First-principles data

At the HSE06 level, Ni$_2$CoTiGe$_2$ [P4mm] shows a calculated band gap of 0.0 eV.
At the r2SCAN level, Pb2Sb2Te3S2 [Cm] shows a density of 6.015 g/cm³, a mean distance to the nearest neighbour of 2.779 Å, a lattice constant a of 13.77 Å, a lattice constant b of 6.093 Å, a lattice constant c of 10.00 Å and a β of the conventional cell of 133.4 °.
According to rev-vdW-DF2, F [P2$_1$/c] has a shear modulus (Hill average) of 2.30 GPa, a Young's modulus (Hill average) of 6.08 GPa and a Poisson's ratio (Hill average) of 0.320.
According to PBEsol, Pt$_2$Ni$_3$Co$_5$ [Amm2] has a magnetic moment of 1.2 μB/atom.
At the r2SCAN level, Sc$_2$MgTe$_4$ [Ama2] shows a hole mass (harmonic mean over directions) of 1.464 m_e, a shear modulus (Hill average) of 7.42 GPa, a Young's modulus (Hill average) of 19.74 GPa, a Poisson's ratio (Hill average) of 0.331 and a longitudinal speed of sound in a polycrystal of 2.718 km/s.
At the PBEsol level, Co$_2$C [Pnnm] (-2.25% uniaxial strain along [100]) (remark: doubtful: the average over energy may be far from the value at the Fermi level itself, and can even change the other way) shows a density of states within about 0.2 eV of the Fermi level of 0.873 states/eV per atom.
At the LC-ωPBE level, Ta$_2$O$_5$ [Pnma] shows a calculated band gap of 9.7 eV. Experimentally, Ta2O5 (phase not stated) has a band gap of 4.0 eV (approximate).
At the mBEEF level, RuPt2AgAl4 [Pmmm] shows a density of states within about 0.2 eV of the Fermi level of 0.280 states/eV per atom.
According to PBEsol, Al$_4$Rh$_2$Fe [I4/mmm] has a formation energy of -0.7 eV/atom.
At the PET-OMat-S (machine-learned potential) level, Mn$_2$B$_2$Ga [Cmmm] shows a shear modulus (Hill average) of 82.74 GPa, a Young's modulus (Hill average) of 215.4 GPa, a Poisson's ratio (Hill average) of 0.301, a longitudinal speed of sound in a polycrystal of 6.364 km/s, a transverse speed of sound in a polycrystal of 3.394 km/s and an elastic Debye temperature of 536.7 K.
According to PET-OMat-S (machine-learned potential), Al$_4$CuCo$_2$Ni [R$\bar{3}$m] has a volume of 12 Å³/atom.
According to PBEsol, AuGa [P21/m] (on the lattice of AuAl) has an elastic Debye temperature of 226.3 K.